crystal, system, functional, remark, "maximum harmonic wavenumber ν̃_max of the defect atoms, host held fixed [cm⁻¹]", net atomic charge of that F from Bader analysis [e]
fluorine interstitial in low-density a-InGaZnO4 with a density of 5.24 g cm⁻³, "charge state -1, fluoride ion, bond lengths F–Ga 2.11 Å, F–In 2.17 and 2.25 Å", r2SCAN meta-GGA, a learned potential made the glass, 419, -0.80